Ti(C₆H₆)(NH₃)* → Ti(C₆H₆)* + NH₃* on N/Ti-terminated TiN(100)
functional: harmonic transition-state theory on r2SCAN+rVV10//rev-vdW-DF2
remark: the same calculation in rev-vdW-DF2 missed its lab check on barriers; the saddle has no imaginary mode on a rigid slab
log10 k_fwd (s⁻¹) at 200 °C: 9.6
log10 k_fwd (s⁻¹) at 300 °C: 10.1
log10 k_fwd (s⁻¹) at 400 °C: 10.5
log10 of the reverse rate constant in s⁻¹ at 300 °C, per site at unit coverages: 10.5

C₂H₄(ads) → 2 CH₂(ads) on Al₃Sc(111) with Al/Sc termination
functional: harmonic transition-state theory on r2SCAN+rVV10//rev-vdW-DF2
remark: the same calculation in rev-vdW-DF2 missed its lab check on barriers
log10 k_fwd (s⁻¹) at 200 °C: -0.4
log10 k_fwd (s⁻¹) at 300 °C: 2.1
log10 k_fwd (s⁻¹) at 400 °C: 3.9
log10 of the reverse rate constant in s⁻¹ at 300 °C, per site at unit coverages: -4.2
log10 of the reaction probability per gas-surface collision at 300 °C: -4.8

the reaction AlCl3* → AlCl2* + Cl* on Mo(321)
functional: harmonic transition-state theory on r2SCAN+rVV10//rev-vdW-DF2
remark: the same calculation in rev-vdW-DF2 missed its lab check on barriers; it probably has a faster way to split
log10 k_fwd (s⁻¹) at 200 °C: 11.2
log10 k_fwd (s⁻¹) at 300 °C: 11.4
log10 k_fwd (s⁻¹) at 400 °C: 11.6
log10 of the reverse rate constant in s⁻¹ at 300 °C, per site at unit coverages: 4.5
log10 of the reaction probability per gas-surface collision at 300 °C: 0.0

reaction SiH3I* → SiH2I* + H* on Si-terminated ZrSi2(021) (axes c < a < b)
functional: harmonic transition-state theory on optB88-vdW//rev-vdW-DF2
remark: the same calculation in rev-vdW-DF2 missed its lab check on barriers
log10 k_fwd (s⁻¹) at 200 °C: 10.6
log10 k_fwd (s⁻¹) at 300 °C: 11.0
log10 k_fwd (s⁻¹) at 400 °C: 11.3
log10 of the reverse rate constant in s⁻¹ at 300 °C, per site at unit coverages: 0.8
log10 of the reaction probability per gas-surface collision at 300 °C: -0.6

C₂H₄(ads) → CH₂CH(ads) + H(ads) on the Ru(101̄5) surface
functional: harmonic transition-state theory on optB88-vdW//rev-vdW-DF2
remark: the same calculation in rev-vdW-DF2 missed its lab check on barriers
log10 k_fwd (s⁻¹) at 200 °C: 8.5
log10 k_fwd (s⁻¹) at 300 °C: 9.3
log10 k_fwd (s⁻¹) at 400 °C: 9.9
log10 of the reverse rate constant in s⁻¹ at 300 °C, per site at unit coverages: 8.9
log10 of the reaction probability per gas-surface collision at 300 °C: 0.0

reaction Ru(C6H6)* → Ru(cyclo[CCHCHCHCHCH])* + H* on Al-terminated RuAl(100)
functional: harmonic transition-state theory on RPBE//rev-vdW-DF2
log10 k_fwd (s⁻¹) at 200 °C: -10.4
log10 k_fwd (s⁻¹) at 300 °C: -6.4
log10 k_fwd (s⁻¹) at 400 °C: -3.5
log10 of the reverse rate constant in s⁻¹ at 300 °C, per site at unit coverages: 2.7

reaction Al(CH3)(Cp)* → Al(CH3)* + (Cp)* on Al/Rh-terminated RhAl(110)
functional: harmonic transition-state theory on optB88-vdW//rev-vdW-DF2
remark: the same calculation in rev-vdW-DF2 missed its lab check on barriers
log10 k_fwd (s⁻¹) at 200 °C: 11.0
log10 k_fwd (s⁻¹) at 300 °C: 11.5
log10 k_fwd (s⁻¹) at 400 °C: 11.8
log10 of the reverse rate constant in s⁻¹ at 300 °C, per site at unit coverages: 9.4

decomposition of chemisorbed or physisorbed NH₂ to surface-bound NH and H on Al/Ni-terminated NiAl(110)
functional: harmonic transition-state theory on RPBE//rev-vdW-DF2
log10 k_fwd (s⁻¹) at 200 °C: 3.3
log10 k_fwd (s⁻¹) at 300 °C: 5.0
log10 k_fwd (s⁻¹) at 400 °C: 6.2
log10 of the reverse rate constant in s⁻¹ at 300 °C, per site at unit coverages: 4.0